* VWMoMn (space group F-43m), Ti substituting for V, 1 in 8: DFT (r2SCAN) (remark: doubtful: the cells may be in different spin or electronic states, so their differences needn't come from the stated change) substitution energy -1.38 eV
* Ge7SSe3Te3 (space group Cm), substitutional Sb on the Ge site (site 2 of 7), 1 in 28: hybrid DFT (HSE06) substitution energy 0.92 eV
* Nb5CrCN5 (space group Pm), substitutional Ti on the Nb site (site 2 of 5), 1 in 10: hybrid DFT (HSE06) (remark: not the ground state; doubtful: it includes the strain energy of another functional's geometry) substitution energy -1.26 eV
* InGa3P4 (space group Amm2), Cd substituting for In, 1 in 4: DFT (LDA) (remark: doubtful: it includes the strain energy of another functional's geometry) substitution energy 0.98 eV
* In7AsSb6 (space group Cm), substitutional Pb on the In site (site 7 of 7), 1 in 21: DFT (LDA) (remark: doubtful: it includes the strain energy of another functional's geometry) substitution energy 0.93 eV
* NaRuBi2O6 (space group R3), substitutional Se on the O site (3-fold site), 1 in 18: SCAN+rVV10 (remark: doubtful: it includes the strain energy of another functional's geometry) substitution energy 3.02 eV
* Pt3In2 (space group P63/mmc), Bi substituting for In (site 3 of 3), 1 in 16: BLYP (remark: doubtful: it includes the strain energy of another functional's geometry) substitution energy 1.33 eV
* BaCaTe4 (space group P4/nbm), Sc substituting for Ca, 1 in 8: DFT-PBEsol substitution energy 0.77 eV
* Cd4Zn4Se7Te (space group P3m1), substitutional In on the Cd site (site 3 of 4), 1 in 12: hybrid DFT (HSE06) (remark: doubtful: it includes the strain energy of another functional's geometry) substitution energy 1.20 eV
* Fe5B2Si (space group I4/mcm), Ni substituting for Fe (3-fold site), 1 in 20: hybrid DFT (HSE06) (remark: doubtful: it includes the strain energy of another functional's geometry) substitution energy 0.07 eV
* CoPdNi6 (space group Cmmm), substitutional Cu on the Ni site (site 3 of 3), 1 in 24: r²SCAN+rVV10 (remark: doubtful: it includes the strain energy of another functional's geometry) substitution energy 0.24 eV
* alpha-TeO2, substitutional Pd on the Te site, 1 in 8: DFT (r2SCAN) substitution energy 3.45 eV
* In6PAs2Sb3 (space group P1), substitutional Sn on the In site (site 5 of 6), 1 in 12: r²SCAN+rVV10 (remark: doubtful) substitution energy 0.77 eV
* YCr2O6 (space group P-31m), substitutional Mn on the Cr site, 1 in 6: SCAN+rVV10 (remark: doubtful: it includes the strain energy of another functional's geometry) substitution energy -0.01 eV
* ordered Sc0.5In0.5N (space group C2/c), substitutional C on the N site (next to 3 In and 3 Sc), 1 in 16: r²SCAN+D3(BJ) substitution energy 3.73 eV
* MgZn5S4Se2 (space group P3m1), substitutional I on the Se site (next to 3 Mg and 1 Zn), 1 in 6: SevenNet-0+D3(BJ) (machine-learned potential) substitution energy 0.37 eV
* TaTe4 (space group C2/c), substitutional Rh on the Ta site, 1 in 6: r²SCAN-L (remark: doubtful: it includes the strain energy of another functional's geometry) substitution energy 1.98 eV
* Mg6ZnIn2 (space group P-62m), substitutional Al on the Mg site (12-fold site), 1 in 18: hybrid DFT (HSE06) (remark: doubtful: it includes the strain energy of another functional's geometry) substitution energy 0.21 eV
* W2S2SeTe (space group P3m1), Bi substituting for Te (site 2 of 2), 1 in 6: DFT-PBEsol (remark: doubtful: it includes the strain energy of another functional's geometry) substitution energy 1.18 eV
* HfSi2C3 (space group Imm2), substitutional Lu on the Hf site, 1 in 9: DFT-PBEsol substitution energy 1.24 eV
* Y4PtSe2S (space group P2/m), substitutional La on the Y site (next to 2 Pt, 1 S and 3 Se), 1 in 16: DFT (r2SCAN) substitution energy -0.08 eV
* YIrO5 (space group C2/c), S substituting for O (site 1 of 3), 1 in 20: DFT (r2SCAN) substitution energy 2.18 eV
* InGaSe3 (space group P21/m), substitutional Cd on the In site, 1 in 8: DFT (LDA) (remark: doubtful: it includes the strain energy of another functional's geometry) substitution energy 0.78 eV
* Ni2AuZn (space group P4/mmm), substitutional Cu on the Zn site, 1 in 8: DFT (r2SCAN) (remark: doubtful) substitution energy 0.79 eV
* Al6C3N2 (space group R-3m), Re substituting for Al (next to 1 N), 1 in 24: DFT-PBEsol substitution energy 3.90 eV
* SrMgRh2Ge2 (space group P4mm), substitutional Sn on the Ge site (site 1 of 2), 1 in 8: DFT (r2SCAN) substitution energy 0.29 eV
* L12 PdCu3 (space group Pm-3m), Nb substituting for Cu, 1 in 24: N12 (remark: doubtful: it includes the strain energy of another functional's geometry) substitution energy 0.19 eV
* Fe6Co5Pd (space group P-3m1), substitutional Mn on the Co site (site 3 of 3), 1 in 15: DFT-PBEsol substitution energy 0.43 eV
* TaAs (space group I41md), substitutional Si on the As site, 1 in 18: DFT-PBEsol (remark: doubtful) substitution energy 0.56 eV
* Hf3Zr2TaN6 (space group P3m1), O substituting for N (site 5 of 6), 1 in 24: hybrid DFT (HSE06) (remark: doubtful: it includes the strain energy of another functional's geometry) substitution energy -0.80 eV
* Sn3O4 (space group P21/c), Pb substituting for Sn (3-fold site), 1 in 12: BEEF-vdW (remark: doubtful: it includes the strain energy of another functional's geometry) substitution energy 0.34 eV
* 6R-TaSe2 (space group R3m), substitutional Al on the Ta site (site 1 of 2), 1 in 8: r²SCAN+D3(BJ) substitution energy 0.58 eV